Computed values

When B_C–Mg_C in C (space group No. 227) (charge 0, spin 1/2, about Cs symmetry, nucleus: Mg with 11 C at 1.87 to 2.59 Å and 1 B at 1.88 Å, part of the defect, 1.92 Å from the atom with the most spin) is calculated with DFT-HSE06 (remark: the isotropic part lacks core polarization), the ²⁵Mg isotropic hyperfine coupling constant is 17.9 MHz and the ²⁵Mg axial hyperfine parameter b (A∥ = a + 2b) is -5.87 MHz.
When a free-standing (110) slab of polar orthorhombic (Pca21) Hf0.5Zr0.5O2 with 8 cation layers (polarization along c, alternating Hf/Zr cation planes, 37 Å² surface cell with 1 O added per face in a peroxo configuration) is calculated with r²SCAN+rVV10 (remark: not checked against measurements), the E_surf (mean of both faces, relative to the crystal and free O2 at 0 K) is 1.95 J m⁻², the total energy referenced to the bulk monoclinic (P21/c) crystal and isolated O2 molecules at T = 0 K is 599.2 meV per cation, the parent bulk phase energy with the monoclinic (P21/c) bulk set to zero is 39.3 meV per cation, the chemisorption energy per O from O2 as a peroxo species on the bare film (negative when favoured) is -0.031 eV, the absolute difference in E_vac between the top and bottom surfaces is 0.01 eV and the ionization potential change ΔI compared with the bare slab (bulk valence band top to vacuum level, both faces averaged) is 1.24 eV.